| Formula | Symmetry | Theory | Optical absorption per unit volume of a small spherical particle in water between 400 and 700 nm [μm²/μm³] | Optical absorption per unit volume of a small spherical particle in water between 700 and 1350 nm [μm²/μm³] |
|---|---|---|---|---|
| TaSe2 | C2/m | r2SCAN+rVV10 | 21 | 5.6 |
| Sr2Pd6SiP | R-3m | r²SCAN | 20 | 8.1 |